| compound | case | functional | remark | result |
|---|---|---|---|---|
| amorphous gallium-zinc oxide (5:1 Ga:Zn) | O atom (of a hydroxyl; neighbours Ga at 1.93 Å (which has 5 O), Ga at 2.11 Å (4 O); H at 0.968 Å; 0.97 Å from the defect) at interstitial H (charge -1; as a hydroxyl; nearest metals Ga at 2.4 Å, Ga at 2.6 Å, Zn at 2.7 Å, Ga at 3.0 Å and Ga at 3.2 Å) | LAK ΔSCF on r²SCAN geometries | a learned potential made the glass; metals trap two of the electrons; includes a lasting rearrangement of the glass; without the cell's charged background, about 0.2 eV higher per unit of positive charge | oxygen 1s core-level binding energy minus its mean value in the film without defects 0.72 eV |
| hexagonal La2O3(0001) hydroxylated to 10.0 OH groups/nm² | Ti atom (in Cl3Ti; bonded to 3 Cl, and to 3 O of the surface) of the adsorbed product of the step O-H* + TiCl4 → O-TiCl3* + HCl, θ = 0.83 nm⁻² | r²SCAN ΔSCF on r²SCAN+rVV10 geometries | its lab check passed, but had no case like this; one of several forms of this termination; the surface is metastable, as it has a lower form; its calibration, in a metal, may not carry over; the product may have lower forms; a little less sure, as it converged slowly; less sure for a transition metal in a compound | Ti 2p3/2 binding energy (referenced to the vacuum level of the adsorbate-free surface, calibrated to one measured line) 461.15 eV |